| crystal | space group | case | theory | result |
|---|---|---|---|---|
| chalcopyrite CdSnSb2 | - | +2.4% biaxial strain in the (100) plane, other dimensions held | HSE06 | E(ε) − E(0) 10.74 meV atom⁻¹; average in-plane stress (tensile positive) 1.869 GPa |
| ordered Hf0.6Zr0.4S1.2Se0.8 | No. 156 | at 1 GPa | r2SCAN+D3(BJ) | a-axis lattice constant 3.678 angstrom; lattice parameter c 29.37 angstrom; density ρ 5.915 g/cm3; ⟨d_NN⟩ 2.585 angstrom; shortest center-to-vertex distance in the Zr coordination polyhedron 2.548 angstrom; maximum first-shell bond length around zirconium 2.678 angstrom |
| WAl5 | R32 | +3.6% uniaxial strain along [1-100] | HISS | lowest ω_opt(Γ) (< 0 if imaginary) 151.3 cm-1 |
| LaP2O4I | No. 123 | - | MACE-MPA-0 (machine-learned potential) | lowest ω_opt(Γ) (< 0 if imaginary) -472.2 cm-1 |